formula	symmetry	theory	result
Li$_{4}$GaRh$_{3}$O$_{8}$	R-3m, No. 166	DFT-r2SCAN	average Bader charge of Li 0.91 e; average Bader charge of Ga 1.93 e; average Bader charge of Rh 1.29 e; average Bader charge of O -1.18 e
CaTiGeO$_{5}$	C2/c, No. 15	DFT-HSE06	calculated min. direct gap 4.53 eV; calculated energy gap including spin-orbit interaction 4.48 eV